Calculated properties

When the reaction (CH3)2NNH2* → N(CH3)2* + NH2* on Rh(111) precovered with 1.9 (EtCp) per nm² (1.57 nm² cell) is calculated with RPBE//rev-vdW-DF2 (remark: the clean surface's cell may differ in width), the ΔE_a,app (covered − clean), with gas-phase reference states is 0.34 eV.
When SiH3N(CH3)2* dissociation to SiH2N(CH3)2* + H* over Cl-precovered (10.3 nm⁻²), Si-terminated C54-TiSi2(111) (surface cell area 1.36 nm²) is calculated with optB88-vdW//rev-vdW-DF2 (remark: the same calculation in rev-vdW-DF2 missed its lab check on clean surfaces' barriers; the layer has a lower arrangement that the search missed; the surface itself rearranges; counts from the reactant's rearranged layer; the top may be too high, as its layer is in a higher form than the reactant's; may include a further rebuilding of the surface; it binds differently on the clean surface), the ΔE_a,app (covered − clean), with gas-phase reference states is 2.01 eV.
When the decomposition of SiH(CH3)3* to Si(CH3)3* + H* over Mo(110) in the presence of coadsorbed cyclopentadienyl (Cp) at 2.3 nm⁻² (surface cell area 1.75 nm²) is calculated with r²SCAN+rVV10//rev-vdW-DF2 (remark: the same calculation in rev-vdW-DF2 missed its lab check on clean surfaces' barriers; the clean surface's value is doubtful; the clean surface's cell may differ in width), the ΔE_a,app (covered − clean), with gas-phase reference states is -0.34 eV.
When the reaction IrCp(CO)2* → Ir(CO)2* + (Cp)* on Ir(211) precovered with 7.7 CO per nm² (1.82 nm² cell) is calculated with rev-vdW-DF2 (remark: this method missed its lab check on clean surfaces' barriers; the saddle has no imaginary mode on a rigid slab; the clean surface's value is doubtful), the ΔE_a,app (covered − clean), with gas-phase reference states is 2.09 eV.
We ran RPBE//rev-vdW-DF2 on the reaction CH3CH(CH3)OH* → CH3C(CH3)OH* + H* on Ru(0001) precovered with 1.3 COD per nm² (1.59 nm² cell, cod: 1,5-cyclooctadiene) (remark: the clean surface's cell may differ in width) and found that its ΔE_a,app (covered − clean), with gas-phase reference states is 0.19 eV.
When the Si2H6* + Cl* → SiH3SiH2* + HCl* reaction on Co/Si-terminated CoSi(100) predosed to 8.5 Cl per nm² (surface cell area 1.17 nm²) is calculated with rev-vdW-DF2 (remark: this method missed its lab check on clean surfaces' barriers; the surface itself rearranges; the layer rearranges into a higher form than its reference, and a lower one may exist; it binds differently on the clean surface), the ΔE_a,app (covered − clean), with gas-phase reference states is 4.18 eV.